Calculated properties

Crystal, Symmetry, System, observed, Method, Remark, Ionization potential [eV]
Bi2OS2, "P4/nmm, No. 129", "isolated sheet, 2 ML", -, rev-vdW-DF2, -, 5.3
Sb2Se2Te, "R3m, No. 160", "isolated sheet, 3 ML", -, HSE06@PBE, doubtful, 4.4
MoSeTe, "P6_3mc, No. 186", "isolated sheet, 1L", -, DFT (LDA), doubtful, 5.0
Se2Si, "I-42d, No. 122", "(110) surface plane, slab thickness = 10.6 Å", -, DFT-PBE, -, 6.2
AlN, -, "(10-10) surface plane, slab thickness = 16.2 Å", "AlN (P63mc): ionisation energy 9.5 eV (air-exposed epitaxial film, unchanged after sputter and anneal, synchrotron ARUPS)", DFT-PBEsol, -, 5.7
SZn, "R3m, No. 160", "(11-20) surface plane, slab thickness = 9.6 Å", SZn (phase not stated): ionisation energy 7.6 eV, DFT-PBE, -, 6.1
clinopyroxene MgGeO3, C2/c, "(001) surface, 10.3 Å film", -, DFT-PBE, -, 6.6
ordered GeSe0.25S0.75, -, isolated sheet, -, MS2, -, 5.0
InS, -, isolated sheet, -, PBE+D3(BJ), -, 6.6
HfSSe, "P3m1, No. 156", "isolated sheet, 2 ML", -, DFT (LDA), doubtful, 5.9
Si2Sn, "C2/m, No. 12", "(100) surface plane, 12.3 Å film with H-terminated surfaces", -, revPBE, -, 4.4
STeW, "P6_3mc, No. 186", "isolated sheet, 2 ML", -, HSE06@PBE, doubtful, 3.3
PbSe, -, "(001) film, about 9 Å thick", -, WC, -, 4.5
Al3As2Ga2P3, "Cm, No. 8", "(010) surface plane, slab thickness = 3.9 Å", -, DFT-PBE, -, 5.6
HfZrO4, Pmmn, "(010) surface, 5.4 Å film", -, HSE06@PBE, -, 6.1
InGa2P2As, Imm2, "(100) surface, 4.0 Å film", -, BLYP, -, 4.9
tetragonal γ-AlLiO2, -, "(001) surface plane, slab thickness = 9.4 Å", -, HSE06@PBE, -, 7.7
B4 MgO, -, "(10-10) surface plane, slab thickness = 14.3 Å", MgO (Fm-3m): ionisation energy 6.7 eV (MIES), HSE06@PBE, -, 6.7
GeSeSnTe, "Pmc2_1, No. 26", "isolated sheet, 2 ML", -, DFT-PBEsol, doubtful, 4.3
MgCd2Te3, P3m1, "(11-20) surface, 7.0 Å film", -, DFT-PBE, -, 5.4
GeN4Si2, "P2_1/m, No. 11", "(010) surface plane, slab thickness = 7.4 Å", -, revPBE, -, 5.5
GeBi2Te4, R-3m, "sheet, 1 layer", -, rev-vdW-DF2, -, 5.4
MoSSe, "Pnma, No. 62", "isolated sheet, 2 ML", -, r2SCAN+D3(BJ), -, 5.4
PtS, P42/mmc, "(101) surface, 12.2 Å film", -, DFT-PBEsol, -, 5.4